{"formula": "Ge-I", "case": "S_Ge, charge state +1, 1 unpaired electron", "xc": "DFT-r2SCAN", "nearest-neighbor S–Ge distance [Å]": 2.49, "distance from S to each of its 2nd to 4th closest Ge neighbours [Å]": 2.56}